formula & case & functional & remark & result \\
\hline
a-HfO$_2$ (6.7 OH/nm²) & reaction [C3H4F3S]* + HfCl4 → Cl* + [C3H4F3S]HfCl3 at a full inhibitor layer of CF3C2H4SH (bound by CF3C2H4SH + OH* → C3H4SF3* + H2O; 3.3 per nm²), less one molecule per cell,, supercell area of 1.19 nm² & r2SCAN+rVV10 & not checked against measurements; in the adsorbed product the ligand only bridges to the surface; one patch of a glass that a learned potential made & reaction energy from the separated reactants to the adsorbed products -0.71 eV \\
clean Cu(111) surface & reaction Ru(EtCp)2 → C14H17Ru* + H* (by C-H scission; Ru(EtCp)2 = bis(ethylcyclopentadienyl)ruthenium) at a full inhibitor layer of 1,2,4-triazole (bound by triazole → C2H2N3* + ½ H2; 5.4 per nm²), less one molecule per cell,, lateral cell area 1.48 nm², under 10 Pa of gas & transition-state theory on r2SCAN+rVV10 & not checked against measurements; an unconfirmed saddle; the inhibitors move aside, over an unknown barrier; with estimated vibrations & Arrhenius activation energy referenced to the adsorbed state at 250 °C 1.86 eV; log10(A / s⁻¹) for the reaction from the adsorbed state at 250 °C 13.9; log10[k(250 °C)/s⁻¹] for the adsorbed precursor state reacting -4.1; log10(k$_{rev}$/s⁻¹) at 250 °C 9.0; log10 of the reactive sticking coefficient at 250 °C -16.1 \\
clean TiN(100) & reaction [C2H6N]* + Mo(cht)(CO)3 → [C2H6N]Mo(cht)(CO)2* + CO (Mo(cht)(CO)3 = tricarbonyl(cycloheptatriene)molybdenum) at a full inhibitor layer of bis(dimethylamino)dimethylsilane (bound by SiMe2(NMe2)2 → SiC4H12N* + C2H6N*; 1.1 per nm²), less one molecule per cell,, supercell area of 1.78 nm² & r2SCAN+rVV10 & not checked against measurements; a spectator ligand has slipped on or left its metal; an unconfirmed saddle; other bonds change too & apparent activation energy relative to the separated reactants 0.77 eV; activation barrier relative to the adsorbed state 2.94 eV \\
amorphous SiO2 with 4.1 OH per nm² & reaction C4H7O2* + H2O → nPrCOOH + OH* at a full inhibitor layer of butanoic acid (bound by nPrCOOH + OH* → C4H7O2* + H2O; 3.4 per nm²), 1.45 nm² cell & r2SCAN+rVV10 & one patch of a glass that a learned potential made; the slab has a lower form & d$_{TS}$(H–O) of the bond formed in the reaction 1.00 angstrom; d$_{TS}$(O–Si) of the bond formed in the reaction 1.68 angstrom; d$_{TS}$(O–H) of the bond cleaved in the reaction 1.61 angstrom; d$_{TS}$(O–Si) of the bond cleaved in the reaction 2.40 angstrom; minimum possible magnitude of the transition state's imaginary frequency 107 cm-1; ZPE correction to E$_{TS}$ (reference: separated reactants) 0.13 eV \\
bare Ru(0001) & reaction Ru(tmm)(CO)3 → Ru(tmm)(CO)2* + CO* (Ru(tmm)(CO)3 = tricarbonyl(trimethylenemethane)ruthenium) at a full inhibitor layer of 1,3-diisopropylimidazol-2-ylidene (bound by IiPr → C9H15N2* + ½ H2; 1.9 per nm²), less one molecule per cell,, 1.57 nm² cell & r2SCAN+rVV10 & not checked against measurements & reaction energy from the separated reactants to the adsorbed products -4.20 eV \\
clean W(110) surface & Hf(NO3)4 adsorbed on a full inhibitor layer of aniline (bound by aniline → C6H6N* + ½ H2; 2.7 per nm²), supercell area of 1.48 nm² & transition-state theory on rev-vdW-DF2//r2SCAN+rVV10 & not checked against measurements; the adsorbed precursor is ionized, so this holds only at about one per cell; with estimated vibrations & k$_B$ T² d ln k$_{des}$/dT for molecular desorption at 250 °C 1.01 eV; decadic logarithm of the molecular desorption rate constant in s⁻¹ at 150 °C 5.6; decadic logarithm of the molecular desorption rate constant in s⁻¹ at 250 °C 7.9; decadic logarithm of the molecular desorption rate constant in s⁻¹ at 350 °C 9.5 \\